DFT results

Within LC-ωPBE, a Si₂Ge-back-bonded Ge dangling bond near the interface of SiO$_{2}$ with strain-free Si$_{0.5}$Ge$_{0.5}$(001) (0.9 Å into the Si0.5Ge0.5 from interface 1, total charge 0, reaction: Ge• + H2 → Ge-H + H) (remark: one path at one site in one model; the same calculation in HSE06 missed its lab check) is found to have a reaction energy from separated reactants to separated products of 1.12 eV.
a near-interface dangling-bond defect on a Si atom bonded to three O atoms, in SiO$_{2}$ on (001) silicon (model 2) (2.6 Å into the amorphous SiO2 from interface 1, total charge 0, reaction: Si• + HCl → Si-Cl + H) was studied in HISS (remark: one path at one site in one model; the dangling bond's spin starts on another atom; not checked against measurements), where its reaction energy from separated reactants to separated products equals -0.14 eV.
Within HISS, three-coordinated Si bonded to one Ge, one O and one Si near the interface of HfO$_{2}$/SiO$_{2}$ on Si$_{0.75}$Ge$_{0.25}$(001) biaxially strained to Si (0.6 Å into the Si0.75Ge0.25 from interface 1, the upper (001) face of Si0.75Ge0.25 against SiO2, total charge 0, reaction: Si• + HF → Si-F + H) (remark: one path at one site in one model; an end point may not be fully relaxed; not checked against measurements) is found to have a reaction energy from separated reactants to separated products of -0.14 eV.
Within RPBE, a Si dangling bond (backed by three Si, a centre of the Pb family) near the interface of Si(001)/Si$_{2}$N$_{2}$O interface (0.8 Å into the Si from interface 1, total charge 0, reaction: Si• + HF → Si-F + H) (remark: one path at one site in one model; an end point may not be fully relaxed; not checked against measurements) is found to have a reaction energy from separated reactants to separated products of 0.97 eV.